HSE06 hybrid DFT run on tetragonal KTaAs2 (space group I-42d), +1.6% (001) biaxial strain finished: strain perpendicular to the (001) plane = -2.477 %
r2SCAN meta-GGA run on Sr2Cr3As2O2 (space group I-4m2), -3% biaxial strain in the (001) plane finished: strain perpendicular to the (001) plane = 4.008 %
r2SCAN meta-GGA run on perovskite bismuth indate (space group Pna2_1), +2.4% (001) biaxial strain finished: strain perpendicular to the (001) plane = -2.909 %
r2SCAN meta-GGA run on WZnAl2 (space group I-4m2), +1% biaxial strain in the (001) plane finished: strain perpendicular to the (001) plane = -0.478 %